{"formula": "CdZnTe2", "sg": "P3m1", "case": "-0.5% isotropic strain within the (0001) plane", "xc": "PET-MAD-S 1.6 (machine-learned potential)", "energy relative to the unstrained cell [meV/atom]": 0.373, "mean in-plane stress, positive in tension [GPa]": -0.382}
{"formula": "wurtzite GaSb", "sg": "P63mc", "measured": "GaSb (cubic, F-43m): bulk modulus = 56.35 GPa (298 K)", "xc": "PBE+D3", "bulk modulus [GPa]": 49}
{"formula": "Mg2SnSiN4", "sg": "Aem2", "xc": "MACE-MPA-0 (machine-learned potential)", "volume [Å³ per atom]": 13}
{"formula": "Hf2S3Se", "sg": "P3m1", "case": "-1.5% biaxial strain in the (0001) plane", "xc": "PBE+D3(BJ)", "lattice constant a [Å]": 3.578, "lattice constant c [Å]": 11.73, "density [g/cm³]": 6.797, "mean distance to the nearest neighbour [Å]": 2.551, "shortest distance from S to its first shell of neighbours [Å]": 2.522, "longest distance from S to its first shell of neighbours [Å]": 2.537}